Sr₂Ir₂InSi in P4mm, V_Sr[0] (9-fold site), 24-atom supercell / r2SCAN / mean outward NN displacement Δr around the defect: -0.044 angstrom / maximum atomic displacement in the host lattice: 0.170 angstrom
Mg₂ZnS₂Te in Cmc2₁ / PBEsol / Hill-averaged shear modulus GH: 18.70 GPa / E_VRH: 50.40 GPa / ν_VRH: 0.347 / longitudinal sound velocity vl (polycrystalline): 4.796 km/s / transverse acoustic velocity vT in polycrystalline form: 2.319 km/s / Debye temperature from elastic wave velocities: 267.8 K
Pt₅Se₉Te in P3m1, V_Se[0] (site 2 of 9), 60-atom supercell / HSE12 / D(E) averaged from about 0.4 eV below to about 0.4 eV above EF: 0.149 states/eV per atom
CoRhAs2P2 in Pc / MACE-MPA-0 (machine-learned potential) / transverse acoustic velocity vT in polycrystalline form: 3.562 km/s / Debye temperature from elastic wave velocities: 473.9 K
(112̄0) CuZnTe₂ surface in P3m1, 4.1 Å thick layer / HSE06 / computed bandgap energy: 0.00 eV
half-Heusler TiPtGe in F4̄3m / vdW-DF-C09 / computed largest energy gap near the Fermi level: 0.888 eV / computed occupied-unoccupied gap: 0.888 eV
Ba₂Zn₆Sn₃ in P31m, V_Zn[0] (7-fold site), 33-atom supercell, referenced to the pure elements / PET-MAD-S 1.6 (machine-learned potential) / defect formation energy: 0.80 eV
Fr₂CuF₆ in Fm3̄m, Oᵢ[0], 36-atom supercell, referenced to the pure elements / MS0 (remark: doubtful: it includes the strain energy of another functional's geometry) / defect formation energy: 2.09 eV